Simulation summary

## SrAlSiH, (11-20) film, about 8 Å thick, with F for the outermost H
hybrid DFT (HSE06) results
ionization potential: 4.3 eV

## SrBaLi2Sb2 [P-3m1], (11-20) surface, 12.1 Å film
DFT (LDA) results
ionization potential: 3.8 eV

## hexagonal YH3O3, (0001) surface, 8.7 Å film
hybrid DFT (HSE06) results
ionization potential: 6.4 eV

## IrAsTe [Pca2_1], (010) surface, 6.2 Å film
TASK results
ionization potential: 5.1 eV

## TeSe2 [R-3m], nanosheet, 1 layer
HSE06+D3 results
ionization potential: 5.8 eV

## ZnKSb [P6_3/mmc], (11-20) surface, 9.0 Å film
DFT (r2SCAN) results
ionization potential: 4.1 eV

## Lu2Te3 [Fddd], (001) surface, 12.6 Å film
DFT (r2SCAN) results
ionization potential: 5.3 eV

## IrBaSbO6 [P312], (11-20) surface, 5.3 Å film
DFT (r2SCAN) results
ionization potential: 5.6 eV